Cs2CeInBr6 in No. 59 | r2SCAN+U | shortest Ce–Br bond length 2.88 Å | shortest In–Br bond length 3.19 Å | shortest Cs–Br bond length 3.71 Å